First-principles data

We ran r²SCAN+rVV10 with HSE06 band edges on I-42d CuBS2(101) on Pbca HfO2(010) and found that its valence offset (film less substrate) is 3.06 eV and its conduction offset (film less substrate) is -0.213 eV.
When tetragonal CaWO₄(001) on a tetragonal BaO₂(001) substrate is calculated with r²SCAN+rVV10 with HSE06 band edges, the valence offset (film less substrate) is -2.52 eV and the conduction offset (film less substrate) is -0.800 eV.
When Fm-3m LiCl(100) on P63/mmc BN(0001) is calculated with r²SCAN+rVV10 with HSE06 band edges, the valence offset (film less substrate) is -1.21 eV and the conduction offset (film less substrate) is 1.16 eV.
We ran r²SCAN+rVV10 with HSE06 band edges on P3221 SiO2(10-10) on Cmcm BaPdS2(110) and found that its valence offset (film less substrate) is -3.93 eV and its conduction offset (film less substrate) is 2.73 eV.